{"compound": "β-tridymite silica", "system": "+2.25% shear strain between [11-20] and [0001]", "method": "r2SCAN meta-GGA", "elastic strain energy [meV atom⁻¹]": 1.360, "shear component of the stress tensor [GPa]": 1.109}
{"compound": "NiGaF5", "space_group": "Immm", "method": "r2SCAN meta-GGA", "magnetic moment per atom [μB/atom]": 0.3}